Calculated properties

r2SCAN gives Y5Co2Al (I4/mcm) (remark: metallic, and in good metals electrons carry most of the heat) a Pugh ratio (K/G) of 2.40, a P-wave velocity VP of 4.22 km s⁻¹, a transverse wave speed cT of 2.18 km s⁻¹, a vm of 2.45 km s⁻¹, a Debye temperature θD of 250 K and a κ_min of 0.56 W/(m·K). r2SCAN gives Sr2NbN3 (Cmc21) an atomic volume of 18.8 Å3/atom. r2SCAN+rVV10 gives Tl2Sc2SnS6 (C2/m) a mean net atomic charge of Tl from Bader analysis of 0.65 e, a mean net atomic charge of Sc from Bader analysis of 1.88 e, a mean net atomic charge of Sn from Bader analysis of 1.71 e and a mean net atomic charge of S from Bader analysis of -1.13 e. r2SCAN gives Au6SnBi (Pmm2) a Drude plasma frequency of 5.17 eV, a √⟨v_F²⟩ of 7.90 ×10⁵ m/s, an interconnect figure of merit ρλ of 15.7 ×10⁻¹⁶ Ω m², a lowest free-carrier plasma energy of 4.58 eV, a max. plasma freq. of 5.79 eV and a resistivity–mean free path product along the best axis of 13.4 ×10⁻¹⁶ Ω m². r2SCAN gives CsIrO4 (I41/a) a total magnetic moment per atom of 0.00 μB per atom. r2SCAN predicts that BaRu2Si2 (Fddd) has a Drude plasma frequency of 2.08 eV, a √⟨v_F²⟩ of 3.66 ×10⁵ m/s, an interconnect figure of merit ρλ of 44.2 ×10⁻¹⁶ Ω m², a lowest free-carrier plasma energy of 1.51 eV, a max. plasma freq. of 2.43 eV and a resistivity–mean free path product along the best axis of 31.7 ×10⁻¹⁶ Ω m². r2SCAN predicts that Y3S4 (C2/m) has a (ρλ)_max (worst transport axis) of 41.9 ×10⁻¹⁶ Ω m². r2SCAN predicts that ordered CaMg0.8Zn0.2 (P4/mmm) has an imaginary dielectric function ε2 (interband only) at 0.5 eV of 20, an imaginary dielectric function ε2 (interband only) at 0.75 eV of 6.0, an imaginary dielectric function ε2 (interband only) at 1 eV of 5.2, an imaginary dielectric function ε2 (interband only) at 1.25 eV of 10, an imaginary dielectric function ε2 (interband only) at 1.5 eV of 8.9 and an imaginary dielectric function ε2 (interband only) at 2 eV of 9.7.